Relaxed structures from a DFT study of Mg on Ga's site at the Ga core of the 90° Shockley partial in GaSb (F-43m)

They can include metastable forms and reference structures, such as a clean host or a free molecule. Learned potentials proposed many of the starting structures, and made any amorphous part.

The defect in the dipole's cell (Ga287MgSb288, charge -1), relaxed in r2SCAN:
576
Lattice="21.2393 -21.3152 0.0118 23.7565 21.3152 -0.032 0 0 17.3492" pbc="T T T"
Sb 22.124 -18.209 0.013
Ga 24.602 -17.314 0.011
Sb 24.492 -14.657 0.008
Sb 16.977 -14.638 0.012
Ga 19.488 -13.749 0.014
Ga 26.96 -13.725 0
Sb 11.883 -11.092 0.026
Sb 19.446 -11.087 0.011
Sb 26.921 -11.082 -0.001
Ga 21.956 -10.207 0.006
Sb 29.425 -7.564 -0.006
Sb 21.985 -7.547 0.008
Ga 24.492 -6.657 0.002
Ga 31.916 -6.701 0.016
Ga 9.308 -6.61 0.028
Ga 16.983 -6.642 -0.001
Sb 31.964 -4.05 0.016
Sb 24.611 -3.995 0.003
Sb 9.224 -3.947 0.036
Ga 4.12 -3.108 0.008
Ga 19.665 -3.11 -0.006
Ga 27.12 -3.096 -0.006
Sb 20.018 -0.461 -0.004
Ga 1.231 0.447 0.034
Sb 22.856 3.104 -0.005
Sb 38.352 3.065 0.006
Sb 15.528 3.242 -0.008
Ga 25.378 4.012 -0.005
Ga 40.851 4.019 -0.009
Ga 18.002 4.061 -0.002
Sb 33.099 6.607 0.024
Sb 18.068 6.692 0.002
Sb 25.499 6.668 -0.003
Ga 35.629 7.53 -0.004
Ga 20.55 7.567 -0.004
Ga 28.021 7.55 0.002
Sb 20.572 10.213 0
Sb 28.062 10.213 -0.001
Ga 15.606 11.048 0.023
Ga 23.057 11.109 -0.008
Ga 30.581 11.102 0.016
Sb 23.016 13.763 -0.011
Sb 30.557 13.771 -0.001
Ga 18.05 14.575 -0.016
Ga 25.507 14.654 -0.013
Sb 25.387 17.311 -0.025
Ga 20.397 18.183 -0.016
Sb 3.77 -0.45 0.098
Ga 8.617 0.413 0.08
Ga 33.074 3.914 0.07
Sb 15.58 13.684 0.066
Ga 34.463 -3.26 0.189
Ga 14.946 0.685 0.336
Sb 34.983 -0.681 0.694
Ga 12.667 0.706 1.357
Sb 37.621 -0.654 1.92
Sb 13.244 -3.847 1.993
Sb 11.88 3.191 1.996
Sb 30.625 -11.098 2.143
Ga 13.187 -6.512 2.076
Ga 15.84 -3.049 2.121
Sb 31.103 -0.495 2.122
Sb 23.728 -0.445 2.15
Ga 26.277 0.461 2.093
Ga 42.514 0.472 2.141
Ga 7.041 4.043 2.121
Ga 14.298 4.157 2.125
Ga 9.417 7.59 2.094
Ga 24.113 18.193 2.148
Sb 18.391 -18.193 2.18
Ga 20.883 -17.294 2.183
Sb 20.756 -14.642 2.177
Sb 28.193 -14.631 2.151
Ga 15.661 -13.791 2.182
Ga 23.25 -13.758 2.173
Sb 15.651 -11.104 2.175
Sb 23.203 -11.102 2.171
Ga 33.124 -10.288 2.157
Ga 18.175 -10.203 2.181
Ga 25.692 -10.206 2.17
Ga 10.624 -10.144 2.197
Sb 33.111 -7.661 2.164
Sb 25.715 -7.553 2.169
Sb 18.208 -7.531 2.19
Sb 10.638 -7.449 2.192
Ga 20.737 -6.657 2.178
Ga 28.207 -6.672 2.161
Sb 5.407 -3.979 2.181
Sb 20.863 -3.993 2.186
Sb 28.302 -4.016 2.163
Ga 38.001 -3.268 2.168
Ga 30.795 -3.153 2.187
Ga 7.905 -3.055 2.238
Ga 23.389 -3.095 2.168
Sb 16.418 -0.428 2.234
Ga 5.092 0.448 2.25
Ga 18.902 0.444 2.193
Sb 4.601 3.094 2.168
Sb 19.152 3.102 2.169
Sb 26.635 3.107 2.151
Ga 36.937 3.865 2.168
Ga 21.644 3.999 2.166
Ga 29.205 3.969 2.16
Sb 29.295 6.643 2.162
Sb 36.886 6.573 2.158
Sb 21.762 6.655 2.165
Sb 14.355 6.766 2.163
Ga 31.841 7.51 2.206
Ga 16.849 7.567 2.171
Ga 24.257 7.56 2.165
Sb 16.854 10.198 2.186
Sb 24.298 10.218 2.164
Sb 31.869 10.203 2.181
Ga 19.329 11.09 2.169
Ga 26.801 11.111 2.165
Sb 19.287 13.736 2.169
Sb 26.775 13.772 2.16
Ga 21.76 14.637 2.161
Ga 29.283 14.673 2.168
Sb 21.645 17.289 2.15
Sb 23.775 20.853 2.16
Ga 35.585 -6.815 2.276
Sb 34.289 3.012 2.292
Sb 35.558 -4.184 2.376
Sb 7.674 -0.379 2.411
Ga 33.549 0.448 2.61
Sb 12.761 -0.33 3.839
Sb 41.227 -0.464 4.246
Ga 29.871 0.451 4.242
Ga 38.654 0.454 4.202
Ga 10.68 4.101 4.211
Sb 10.655 6.732 4.247
Sb 22.133 -18.206 4.35
Ga 24.611 -17.31 4.35
Sb 16.973 -14.651 4.343
Sb 24.485 -14.66 4.342
Ga 19.486 -13.76 4.344
Ga 26.964 -13.773 4.334
Sb 19.447 -11.099 4.342
Sb 26.908 -11.126 4.334
Ga 29.388 -10.252 4.318
Ga 21.956 -10.216 4.339
Ga 14.395 -10.14 4.33
Sb 21.988 -7.556 4.339
Sb 29.379 -7.62 4.328
Sb 14.399 -7.45 4.304
Ga 31.879 -6.849 4.332
Ga 24.49 -6.658 4.335
Sb 31.88 -4.232 4.33
Sb 24.609 -4.001 4.331
Ga 19.603 -3.088 4.348
Ga 27.112 -3.106 4.327
Mg 11.948 -2.958 4.268
Sb 27.383 -0.452 4.303
Ga 1.253 0.456 4.329
Sb 15.463 3.135 4.272
Sb 22.866 3.101 4.332
Sb 38.321 3.098 4.321
Sb 8.217 3.206 4.319
Ga 17.941 4.004 4.333
Ga 25.389 4.002 4.323
Ga 40.846 4.005 4.308
Sb 18.044 6.653 4.339
Sb 25.508 6.664 4.327
Ga 20.529 7.54 4.333
Ga 35.63 7.518 4.337
Ga 13.127 7.598 4.332
Ga 28.029 7.552 4.327
Sb 13.116 10.222 4.339
Sb 20.56 10.19 4.333
Sb 28.072 10.22 4.329
Ga 23.044 11.095 4.334
Ga 30.592 11.123 4.339
Sb 23.006 13.75 4.331
Sb 30.589 13.799 4.332
Ga 18.05 14.597 4.347
Ga 25.496 14.641 4.328
Sb 25.372 17.296 4.321
Ga 20.404 18.2 4.315
Sb 11.883 -11.099 4.357
Ga 16.946 -6.596 4.353
Ga 9.336 -6.519 4.365
Sb 39.212 -4.071 4.362
Sb 17.029 -3.924 4.362
Sb 9.251 -3.846 4.382
Ga 4.101 -3.123 4.356
Sb 3.76 -0.461 4.353
Sb 19.986 -0.441 4.418
Ga 22.533 0.45 4.358
Ga 15.184 0.481 4.379
Sb 30.434 3.066 4.357
Sb 33.093 6.597 4.407
Ga 15.617 11.031 4.365
Sb 15.6 13.659 4.407
Ga 34.289 -3.287 4.541
Ga 33.056 3.902 4.467
Ga 8.82 0.633 4.681
Sb 33.802 -0.693 5.065
Ga 11.13 0.652 5.643
Sb 31.152 -0.667 6.262
Sb 37.665 -0.502 6.435
Ga 42.494 0.455 6.421
Sb 11.822 3.145 6.369
Ga 9.43 7.572 6.435
Sb 18.364 -18.205 6.513
Ga 20.863 -17.309 6.516
Sb 20.743 -14.653 6.517
Sb 28.193 -14.623 6.516
Ga 23.24 -13.771 6.513
Ga 15.708 -13.739 6.51
Sb 15.674 -11.07 6.494
Sb 23.191 -11.114 6.511
Sb 30.63 -11.105 6.483
Ga 33.116 -10.252 6.519
Ga 10.624 -10.155 6.525
Ga 18.196 -10.192 6.508
Ga 25.681 -10.223 6.5
Sb 25.697 -7.572 6.505
Sb 33.107 -7.626 6.529
Sb 10.636 -7.464 6.522
Sb 18.227 -7.53 6.5
Ga 20.751 -6.656 6.505
Ga 28.188 -6.71 6.499
Ga 13.187 -6.546 6.526
Sb 28.253 -4.066 6.502
Sb 5.37 -4.018 6.537
Sb 20.877 -3.998 6.498
Sb 13.248 -3.889 6.532
Ga 30.741 -3.268 6.478
Ga 37.959 -3.167 6.51
Ga 7.851 -3.088 6.521
Ga 23.402 -3.101 6.501
Sb 23.752 -0.453 6.514
Ga 26.258 0.479 6.493
Sb 4.603 3.108 6.508
Sb 19.127 3.088 6.505
Sb 26.616 3.121 6.503
Ga 14.306 4.006 6.457
Ga 21.634 3.983 6.498
Ga 29.166 4.007 6.497
Ga 37.042 3.994 6.527
Ga 7.053 4.055 6.513
Sb 21.754 6.645 6.501
Sb 14.33 6.656 6.482
Sb 29.279 6.669 6.506
Sb 36.953 6.661 6.502
Ga 16.815 7.526 6.509
Ga 24.255 7.542 6.497
Ga 31.817 7.548 6.543
Sb 16.84 10.167 6.532
Sb 24.293 10.201 6.5
Sb 31.86 10.226 6.517
Ga 19.322 11.058 6.503
Ga 26.797 11.089 6.499
Sb 19.294 13.704 6.501
Sb 26.761 13.749 6.497
Ga 21.758 14.643 6.498
Ga 29.265 14.64 6.497
Sb 21.648 17.301 6.49
Ga 24.119 18.205 6.491
Sb 23.801 20.868 6.465
Ga 35.593 -6.803 6.58
Sb 35.564 -4.172 6.648
Ga 15.8 -3.023 6.583
Sb 7.345 -0.451 6.604
Ga 4.872 0.446 6.556
Ga 18.67 0.444 6.581
Sb 34.522 3.065 6.636
Sb 16.073 -0.352 6.725
Ga 35.238 0.493 6.944
Sb 11.091 -0.429 8.171
Ga 30.136 0.452 8.544
Ga 11.743 -3.029 8.563
Sb 27.551 -0.455 8.594
Sb 41.385 -0.467 8.627
Ga 38.903 0.438 8.555
Sb 30.473 3.094 8.636
Ga 10.69 4.089 8.553
Sb 10.647 6.716 8.605
Ga 13.131 7.556 8.646
Sb 22.124 -18.209 8.687
Ga 24.603 -17.314 8.684
Sb 24.493 -14.657 8.681
Sb 16.977 -14.638 8.684
Ga 19.487 -13.749 8.687
Ga 26.961 -13.726 8.672
Sb 11.883 -11.095 8.696
Sb 19.446 -11.087 8.683
Sb 26.922 -11.083 8.671
Ga 14.414 -10.206 8.679
Ga 21.955 -10.207 8.68
Ga 29.412 -10.21 8.651
Sb 29.425 -7.564 8.668
Sb 14.454 -7.539 8.654
Sb 21.984 -7.546 8.68
Ga 24.491 -6.657 8.676
Ga 31.915 -6.701 8.689
Ga 9.306 -6.615 8.691
Ga 16.986 -6.645 8.679
Sb 31.964 -4.05 8.688
Sb 39.202 -4.1 8.655
Sb 9.217 -3.952 8.689
Sb 17.126 -3.984 8.679
Sb 24.611 -3.995 8.675
Ga 4.115 -3.108 8.712
Ga 19.668 -3.111 8.683
Ga 27.119 -3.096 8.667
Sb 20.014 -0.461 8.675
Ga 1.234 0.448 8.71
Ga 8.623 0.411 8.737
Ga 22.524 0.455 8.659
Sb 8.277 3.095 8.652
Sb 22.855 3.103 8.672
Sb 38.352 3.065 8.68
Sb 15.517 3.231 8.669
Ga 33.074 3.913 8.745
Ga 25.377 4.011 8.671
Ga 40.85 4.019 8.664
Ga 17.994 4.051 8.672
Sb 33.098 6.605 8.699
Sb 18.064 6.685 8.678
Sb 25.498 6.667 8.673
Ga 28.02 7.549 8.677
Ga 35.629 7.528 8.67
Ga 20.546 7.562 8.671
Sb 13.122 10.183 8.656
Sb 20.569 10.209 8.677
Sb 28.061 10.211 8.675
Ga 15.605 11.046 8.699
Ga 23.054 11.106 8.669
Ga 30.579 11.1 8.688
Sb 15.579 13.683 8.742
Sb 23.015 13.761 8.667
Sb 30.555 13.768 8.674
Ga 18.05 14.574 8.66
Ga 25.506 14.653 8.667
Sb 25.383 17.31 8.668
Ga 20.397 18.183 8.66
Sb 3.774 -0.448 8.771
Ga 34.463 -3.259 8.861
Ga 14.954 0.667 9.001
Sb 34.983 -0.68 9.367
Ga 12.66 0.649 9.998
Sb 37.621 -0.653 10.594
Sb 13.228 -3.864 10.7
Sb 11.88 3.146 10.688
Sb 28.193 -14.63 10.824
Ga 23.25 -13.759 10.846
Sb 23.204 -11.103 10.843
Sb 30.624 -11.098 10.817
Ga 33.123 -10.286 10.832
Ga 25.693 -10.207 10.843
Sb 33.11 -7.66 10.838
Sb 25.716 -7.554 10.842
Ga 28.207 -6.671 10.833
Ga 13.181 -6.551 10.773
Sb 28.303 -4.015 10.834
Ga 37.998 -3.268 10.842
Ga 15.86 -3.052 10.819
Ga 23.4 -3.095 10.845
Sb 31.104 -0.496 10.796
Sb 23.732 -0.445 10.825
Ga 26.28 0.461 10.768
Ga 42.514 0.472 10.815
Sb 4.601 3.095 10.842
Sb 19.147 3.099 10.844
Sb 26.638 3.107 10.826
Ga 36.937 3.863 10.843
Ga 7.04 4.044 10.79
Ga 21.642 3.998 10.843
Ga 29.207 3.97 10.835
Ga 14.288 4.141 10.803
Sb 29.296 6.644 10.837
Sb 36.887 6.57 10.832
Sb 21.761 6.655 10.84
Sb 14.349 6.753 10.84
Ga 9.417 7.589 10.768
Ga 16.843 7.557 10.847
Ga 24.258 7.562 10.841
Sb 24.301 10.221 10.84
Ga 19.325 11.085 10.845
Ga 26.807 11.117 10.841
Sb 19.284 13.732 10.845
Sb 26.785 13.779 10.838
Ga 21.757 14.635 10.837
Ga 29.295 14.684 10.844
Sb 21.64 17.287 10.83
Ga 24.106 18.192 10.832
Sb 23.774 20.852 10.834
Sb 18.392 -18.194 10.853
Ga 20.883 -17.295 10.857
Sb 20.756 -14.643 10.851
Ga 15.664 -13.801 10.859
Sb 15.658 -11.118 10.853
Ga 10.626 -10.158 10.87
Ga 18.18 -10.209 10.857
Sb 10.637 -7.462 10.856
Sb 18.216 -7.536 10.864
Ga 35.584 -6.814 10.95
Ga 20.744 -6.66 10.854
Sb 5.455 -3.967 10.873
Sb 20.877 -3.997 10.863
Ga 30.796 -3.153 10.86
Ga 7.972 -3.028 10.903
Sb 16.411 -0.433 10.913
Ga 5.095 0.45 10.921
Ga 18.902 0.442 10.874
Ga 31.841 7.509 10.881
Sb 16.85 10.19 10.862
Sb 31.87 10.203 10.855
Sb 35.556 -4.184 11.049
Sb 34.289 3.011 10.967
Sb 7.689 -0.362 11.081
Ga 33.549 0.447 11.285
Sb 12.667 -0.382 12.541
Ga 12.091 -2.981 12.91
Sb 41.225 -0.463 12.92
Ga 29.873 0.451 12.917
Ga 38.653 0.454 12.877
Sb 15.435 3.096 12.948
Ga 10.679 4.099 12.888
Sb 10.655 6.731 12.92
Sb 22.133 -18.206 13.024
Ga 24.611 -17.31 13.024
Sb 16.977 -14.659 13.019
Sb 24.485 -14.66 13.016
Ga 19.488 -13.764 13.018
Ga 26.963 -13.773 13.008
Sb 11.884 -11.104 13.032
Sb 19.452 -11.103 13.017
Sb 26.908 -11.126 13.007
Ga 14.399 -10.16 13.007
Ga 21.96 -10.219 13.014
Ga 29.385 -10.247 12.989
Sb 21.994 -7.56 13.014
Sb 29.378 -7.616 13.001
Sb 14.414 -7.469 12.982
Ga 31.878 -6.847 13.006
Ga 24.495 -6.66 13.009
Ga 16.96 -6.607 13.03
Ga 9.395 -6.496 13.037
Sb 31.879 -4.231 13.004
Sb 39.207 -4.072 13.037
Sb 24.618 -4.004 13.006
Sb 17.051 -3.934 13.041
Sb 9.416 -3.787 13.04
Ga 4.117 -3.12 13.03
Ga 19.624 -3.087 13.024
Ga 27.118 -3.106 13.002
Sb 3.763 -0.459 13.026
Sb 27.387 -0.452 12.977
Ga 1.254 0.456 13.002
Ga 22.54 0.452 13.032
Sb 22.87 3.104 13.006
Sb 30.436 3.066 13.032
Sb 38.321 3.097 12.996
Sb 8.211 3.219 12.996
Ga 17.921 3.98 13.007
Ga 25.394 4.007 12.997
Ga 40.848 4 12.983
Sb 18.033 6.635 13.014
Sb 25.515 6.672 13.002
Ga 20.521 7.53 13.007
Ga 35.632 7.512 13.012
Ga 13.125 7.598 13.006
Ga 28.038 7.565 13.001
Sb 13.114 10.221 13.013
Sb 20.557 10.183 13.007
Sb 28.088 10.237 13.003
Ga 15.615 11.031 13.039
Ga 23.042 11.092 13.009
Ga 30.612 11.149 13.014
Sb 23.007 13.748 13.005
Sb 30.622 13.837 13.006
Ga 18.047 14.596 13.022
Ga 25.498 14.642 13.002
Sb 25.383 17.297 12.995
Ga 20.397 18.2 12.99
Sb 19.992 -0.44 13.095
Ga 15.153 0.422 13.062
Ga 33.058 3.901 13.142
Sb 33.094 6.596 13.082
Sb 15.598 13.658 13.081
Ga 34.288 -3.287 13.215
Ga 8.8 0.651 13.363
Sb 33.803 -0.693 13.74
Ga 11.079 0.639 14.384
Sb 31.153 -0.667 14.937
Sb 11.82 3.139 15.041
Sb 37.665 -0.502 15.11
Ga 42.494 0.455 15.095
Ga 14.306 4.003 15.134
Ga 9.425 7.582 15.103
Sb 23.801 20.868 15.137
Sb 18.365 -18.207 15.189
Ga 20.863 -17.31 15.191
Sb 20.744 -14.654 15.192
Sb 28.191 -14.62 15.192
Ga 23.241 -13.772 15.189
Ga 15.711 -13.747 15.184
Sb 15.681 -11.081 15.168
Sb 23.193 -11.115 15.187
Sb 30.627 -11.097 15.154
Ga 33.114 -10.25 15.192
Ga 10.627 -10.161 15.202
Ga 18.2 -10.197 15.183
Ga 25.682 -10.224 15.175
Sb 25.698 -7.573 15.181
Sb 33.105 -7.624 15.203
Sb 10.637 -7.467 15.205
Sb 18.234 -7.536 15.179
Ga 20.757 -6.659 15.179
Ga 28.189 -6.709 15.175
Ga 13.177 -6.553 15.173
Sb 28.254 -4.066 15.179
Sb 5.429 -4.002 15.189
Sb 20.89 -4.002 15.172
Sb 13.219 -3.862 15.152
Ga 30.742 -3.268 15.154
Ga 37.956 -3.167 15.185
Ga 7.932 -3.057 15.196
Ga 23.412 -3.102 15.174
Ga 15.814 -3.008 15.235
Sb 23.758 -0.453 15.187
Ga 4.864 0.446 15.234
Ga 26.262 0.48 15.167
Sb 4.601 3.109 15.184
Sb 19.127 3.09 15.179
Sb 26.619 3.123 15.177
Ga 21.635 3.986 15.17
Ga 29.168 4.009 15.171
Ga 37.042 3.992 15.202
Ga 7.05 4.058 15.195
Sb 21.756 6.648 15.175
Sb 14.328 6.653 15.154
Sb 29.281 6.672 15.18
Sb 36.953 6.659 15.179
Ga 16.813 7.523 15.182
Ga 24.258 7.547 15.171
Ga 31.819 7.55 15.217
Sb 16.839 10.166 15.205
Sb 24.299 10.207 15.173
Sb 31.862 10.23 15.192
Ga 19.321 11.057 15.176
Ga 26.804 11.097 15.172
Sb 19.293 13.703 15.174
Sb 26.773 13.759 15.168
Ga 21.756 14.642 15.17
Ga 29.28 14.654 15.17
Sb 21.645 17.3 15.16
Ga 24.115 18.205 15.157
Ga 35.592 -6.802 15.254
Sb 35.562 -4.171 15.323
Sb 7.344 -0.439 15.288
Ga 18.674 0.447 15.255
Sb 34.522 3.065 15.311
Sb 16.072 -0.345 15.411
Ga 35.238 0.493 15.619
Sb 11.098 -0.416 16.896
Ga 11.751 -3.019 17.24
Ga 38.903 0.438 17.23
Ga 30.136 0.452 17.219
Ga 10.683 4.11 17.215
Ga 14.412 -10.198 17.338
Ga 29.411 -10.21 17.327
Sb 14.449 -7.529 17.315
Sb 39.202 -4.1 17.329
Sb 17.122 -3.981 17.343
Sb 27.551 -0.455 17.27
Sb 41.386 -0.466 17.302
Ga 22.526 0.456 17.329
Sb 8.278 3.098 17.332
Sb 30.473 3.094 17.311
Sb 10.642 6.732 17.27
Ga 13.131 7.558 17.318
Sb 13.123 10.185 17.328
